BaSrScTaO$_6$ (F-43m) by LDA → formation enthalpy -3.73 eV/atom
Hf$_2$Ta$_3$ (C2/m) by PBE (remark: doubtful: it includes the strain energy of another functional's geometry) → formation enthalpy 0.15 eV/atom